Simulation summary

r2SCAN+rVV10 predicts that the reaction Ru(EtCp)(NC4H4) → C11H12NRu* + H* (by C-H scission, on the surface's metal atoms; Ru(EtCp)(NC4H4) = (ethylcyclopentadienyl)(pyrrolyl)ruthenium) on clean (100) surface of TiN (lateral cell area: 1.16 nm²) (remark: this method missed its lab check on barriers; a lower, reacted state exists; a structure isn't fully relaxed) has a reaction barrier from the adsorbed state of 1.12 eV.
HSE06-D3(BJ)//r2SCAN+rVV10 predicts that the reaction Co(C5H5)* + H2 → CoH* + CpH on amorphous SiO$_2$ at 4.1 OH·nm⁻² bearing the O-Co(C$_5$H$_5$)* species left when Cp2Co reacts with O-H* and gives off C5H6 (lateral cell area: 1.45 nm²) (remark: not checked against measurements; a spin crossing wasn't calculated; one patch of a glass that a learned potential made; the precursor's own reaction is doubtful; the slab has a lower form) has a reaction barrier from the adsorbed state of 0.93 eV and an E$_{TS}$ relative to the separated reactants of 0.93 eV.
rev-vdW-DF2//r2SCAN+rVV10 predicts that the reaction Ru(acac)2(CO)2 → RuC12H14O6* (in which the surface's Si-N bond parts; Ru(acac)2(CO)2 = bis(acetylacetonato)dicarbonylruthenium) on amorphous Si$_3$N$_4$, surface groups: 4.3 NH$_2$/nm² + 4.3 NH/nm² (lateral cell area: 2.33 nm²) (remark: r2SCAN+rVV10 missed its lab check on barriers; its edge-sharing tetrahedra may be unusually reactive; one patch of a glass that a learned potential made; the slab has a lower form) has a reaction barrier from the adsorbed state of 1.35 eV and an E$_{TS}$ relative to the separated reactants of 0.49 eV.
rev-vdW-DF2//r2SCAN+rVV10 predicts that the reaction Ge-H* + MoF6 → Ge-F* + MoHF5 on Si$_{0.5}$Ge$_{0.5}$(100)-2×1 surface with one hydrogen atom bonded to each end of every dimer (lateral cell area: 1.22 nm²) (remark: r2SCAN+rVV10 missed its lab check on barriers; a higher saddle may lie on the way; an electron probably moves on adsorption; one random arrangement of the alloy; the path was followed in a higher electronic state) has a reaction barrier from the adsorbed state of 1.00 eV.
optB88-vdW//r2SCAN+rVV10 predicts that the reaction Ta(NtBu)(NMe2)3 → C10H26N4Ta* + H* (by C-H scission; Ta(NtBu)(NMe2)3 = (tert-butylimido)tris(dimethylamido)tantalum) at a full inhibitor layer of butanethiol (bound by BuSH → C4H9S* + ½ H2; 5.9 per nm²), less one molecule per cell, on bare Mo(110) (1.54 nm² cell) (remark: not checked against measurements; from a constrained structure, not a true saddle; its electronic state is in doubt) has a reaction barrier from the adsorbed state of 3.87 eV.
HSE06-D3(BJ)//r2SCAN+rVV10 gives the reaction HfCp2Me2 → Hf(C5H5)2Me* + Me* (HfCp2Me2 = bis(cyclopentadienyl)dimethylhafnium) on wurtzite-structure (B4) CoO(0001) with 5.7 bridging OH per nm², standing in for the native oxide of cobalt (lateral cell area: 1.40 nm²) (remark: r2SCAN+rVV10 missed its lab check on barriers; a lower path may exist) a reaction barrier from the adsorbed state of 0.48 eV and an E$_{TS}$ relative to the separated reactants of -0.38 eV.
optB88-vdW//r2SCAN+rVV10 predicts that the reaction MoOCl4 → MoCl4* + O* on clean (100) surface of TiC (lateral cell area: 1.21 nm²) (remark: r2SCAN+rVV10 missed its lab check on barriers) has a reaction barrier from the adsorbed state of 1.70 eV and an E$_{TS}$ relative to the separated reactants of -1.97 eV.
rev-vdW-DF2//r2SCAN+rVV10 predicts that the reaction C6H9* + H2O → hexyne + OH* at a full inhibitor layer of 3-hexyne (bound by hexyne → C6H9* + H*; 2.6 per nm²) on pristine C54-TiSi$_2$(001) (lateral cell area: 1.57 nm²) (remark: r2SCAN+rVV10 missed its lab check on layers' densities and losses; the slab has a lower form) has a reaction barrier from the adsorbed state of 0.29 eV, an E$_{TS}$ relative to the separated reactants of 0.07 eV, a maximum barrier from a local minimum on the reaction path of 0.73 eV, a ΔE, separated reactants → adsorbed products of -0.63 eV, a reaction energy including product desorption, relative to the separated reactants of 0.95 eV and an energy of the separated products relative to the separated reactants, with surface annealing of 0.67 eV.
optB88-vdW//r2SCAN+rVV10 gives the reaction MoF5* + H2 → MoHF4* + HF on disordered RuO2 layer on Ru(0001), with 3.8 OH per nm² (a model of ruthenium's native oxide), carrying the product of O-H* + MoF6 → O-MoF5* + HF (lateral cell area: 1.57 nm²) (remark: not checked against measurements; its electronic state is in doubt; one patch of a glass that a learned potential made; the precursor's own reaction is doubtful) a reaction barrier from the adsorbed state of 1.33 eV and an E$_{TS}$ relative to the separated reactants of 1.18 eV.
HSE06-D3(BJ)//r2SCAN+rVV10 gives the reaction Ru(dmpd)* + H2 → RuH* + Hdmpd on amorphous Ta2O5 with 4.7 OH per nm², carrying the product of O-H* + Ru(dmpd)2 → O-Ru(dmpd)* + Hdmpd (1.27 nm² cell) (remark: not checked against measurements; one patch of a glass that a learned potential made; the precursor's own reaction is doubtful; the reference surface relaxed to a lower form; the saddle covers only part of the step; the slab has a lower form) a reaction barrier from the adsorbed state of 0.26 eV and an E$_{TS}$ relative to the separated reactants of -0.17 eV.
HSE06-D3(BJ)//r2SCAN+rVV10 gives the reaction MoO2Cl2 → MoO2Cl* + Cl* on Ge(100)-(2×1) with two H per dimer, one on each dimer atom (lateral cell area: 1.28 nm²) (remark: r2SCAN+rVV10 missed its lab check on barriers; a lower path may exist) a reaction barrier from the adsorbed state of 1.80 eV and an E$_{TS}$ relative to the separated reactants of 1.13 eV.
rev-vdW-DF2//r2SCAN+rVV10 predicts that the reaction Ru(tmm)(CO)3 → Ru(tmm)(CO)2* + CO (Ru(tmm)(CO)3 = tricarbonyl(trimethylenemethane)ruthenium) on Si(100)-(2×1) with two Cl per dimer, one on each dimer atom (lateral cell area: 1.18 nm²) (remark: r2SCAN+rVV10 missed its lab check on barriers) has a reaction barrier from the adsorbed state of 1.85 eV and an E$_{TS}$ relative to the separated reactants of 1.53 eV.
optB88-vdW//r2SCAN+rVV10 gives the reaction Hf(NMe2)4 → C8H23HfN4* + H* (by C-H scission, on the surface's metal atoms; Hf(NMe2)4 = tetrakis(dimethylamido)hafnium) on bare cubic TaN(100), distorted (1.54 nm² cell) (remark: r2SCAN+rVV10 missed its lab check on barriers; a structure isn't fully relaxed; includes a rearrangement of the surface; its electronic state is in doubt; the ideal slab's distortion is peculiar to this cell) a reaction barrier from the adsorbed state of 0.79 eV.
r2SCAN+rVV10 predicts that the reaction C11H26NSi* + H2O → C11H27NSi + OH* at a full inhibitor layer of (dimethylamino)dimethyl(octyl)silane (bound by SiMe2(nOct)(NMe2) → SiC11H26N* + CH3*; 1.3 per nm²) on bare W(110) (1.48 nm² cell) (remark: this method missed its lab check on layers' densities and losses; crowded by its periodic images; the products lie above the transition state) has a reaction barrier from the adsorbed state of 0.62 eV and an E$_{TS}$ relative to the separated reactants of 0.31 eV.
RPBE//r2SCAN+rVV10 predicts that the reaction Hf(MeCp)2Me(OMe) → C14H19HfO* + H* (by C-H scission; Hf(MeCp)2Me(OMe) = methoxo(methyl)bis(methylcyclopentadienyl)hafnium) on ruthenium (0001) with 100% of its fcc hollows filled by adsorbed H (lateral cell area: 1.01 nm²) (remark: r2SCAN+rVV10 missed its lab check on barriers; crowded by its periodic images) has a reaction barrier from the adsorbed state of 1.88 eV.
r2SCAN+rVV10 predicts that the reaction C6H9* + H2O → hexyne + OH* at a full inhibitor layer of 3-hexyne (bound by hexyne → C6H9* + ½ H2; 3.4 per nm²) on clean Co(0001) (lateral cell area: 1.47 nm²) (remark: this method missed its lab check on layers' densities and losses; a higher saddle may lie on the way) has a reaction barrier from the adsorbed state of 0.83 eV and an E$_{TS}$ relative to the separated reactants of 0.59 eV.
RPBE//r2SCAN+rVV10 predicts that the reaction C2H5S* → C2H4 + SH* at a full inhibitor layer of ethanethiol (bound by EtSH → C2H5S* + ½ H2; 6.1 per nm²) on clean Cu(111) (lateral cell area: 1.48 nm²) (remark: r2SCAN+rVV10 missed its lab check on layers' densities and losses; a lower path may exist) has an activation energy E$_a$ of 1.72 eV.
rev-vdW-DF2//r2SCAN+rVV10 predicts that the reaction C11H19O2* + H2O → Hthd + OH* at a full inhibitor layer of 2,2,6,6-tetramethyl-3,5-heptanedione (enol) (bound by Hthd + OH* → C11H19O2* + H2O; 1.7 per nm²) on amorphous HfO$_2$ surface with an OH density of 6.7 nm⁻² (lateral cell area: 1.19 nm²) (remark: r2SCAN+rVV10 missed its lab check on layers' densities and losses; crowded by its periodic images; one patch of a glass that a learned potential made) has a reaction barrier from the adsorbed state of 1.82 eV and an E$_{TS}$ relative to the separated reactants of 0.81 eV.
HSE06-D3(BJ)//r2SCAN+rVV10 gives the reaction C5H13O2Si* + H* → C3H8 + C2H6O2Si* at a full inhibitor layer of trimethoxy(propyl)silane (bound by Si(nPr)(OMe)3 + H* → SiC5H13O2* + CH4O; 2.0 per nm²) on amorphous WO$_3$ with 4.1 × 10¹⁴ OH/cm² (model of W native oxide) (lateral cell area: 1.46 nm²) (remark: r2SCAN+rVV10 missed its lab check on layers' densities and losses; a higher saddle may lie on the way; a lower path may exist; one patch of a glass that a learned potential made) an activation energy E$_a$ of 2.29 eV.
ωB97M-V//r2SCAN+rVV10 predicts that the reaction O-H* + Ru(C6H6)(chd) → O-Ru(chd)(C6H6·H)* (Ru(C6H6)(chd) = (benzene)(1,3-cyclohexadiene)ruthenium) on hydroxylated monoclinic ZrO$_2$ (-111) surface with a bridging OH density of 4.5 nm⁻² (lateral cell area: 1.33 nm²) (remark: r2SCAN+rVV10 missed its lab check on barriers; a higher saddle may lie on the way; a lower path may exist) has a reaction barrier from the adsorbed state of 2.77 eV and an E$_{TS}$ relative to the separated reactants of 1.66 eV.
rev-vdW-DF2//r2SCAN+rVV10 gives the reaction MoF6 → MoF5* + F* on bare Ir(111) (1.02 nm² cell) (remark: r2SCAN+rVV10 missed its lab check on barriers; a higher saddle may lie on the way; the adsorbed molecule has a nearly broken bond; the saddle may be that of another motion) a reaction barrier from the adsorbed state of 0.21 eV.
ωB97M-V//r2SCAN+rVV10 gives the reaction O-H* + MoO2Cl2 → O-MoOCl2(OH)* on OH/H$_2$O-terminated GaN(0001), with OH on 3/4 and H$_2$O on 1/4 of the topmost Ga atoms (lateral cell area: 1.05 nm²) (remark: r2SCAN+rVV10 missed its lab check on barriers; includes a rearrangement of the surface; other bonds change too; the polar slab has an unscreened field; the slab has a lower form) a reaction barrier from the adsorbed state of 0.88 eV.
HSE06-D3(BJ)//r2SCAN+rVV10 gives the reaction O-H* + Ru(acac)2(CO)2 → O-Ru(acac)(CO)2* + Hacac (Ru(acac)2(CO)2 = bis(acetylacetonato)dicarbonylruthenium) on amorphous Al$_2$O$_3$ surface with an OH density of 7.2 nm⁻² (lateral cell area: 2.22 nm²) (remark: r2SCAN+rVV10 missed its lab check on barriers; one patch of a glass that a learned potential made; the slab has a lower form) a reaction barrier from the adsorbed state of 1.68 eV and an E$_{TS}$ relative to the separated reactants of 0.10 eV.
r2SCAN+rVV10 predicts that the reaction C4H7O* + H2O → butanal + OH* at a full inhibitor layer of butanal (bound by butanal → C4H7O* + ½ H2; 5.4 per nm²) on clean Pt(111) (lateral cell area: 1.67 nm²) (remark: this method missed its lab check on layers' densities and losses) has a reaction barrier from the adsorbed state of 1.63 eV, an E$_{TS}$ relative to the separated reactants of 1.39 eV and a ΔE, separated reactants → adsorbed products of 0.84 eV.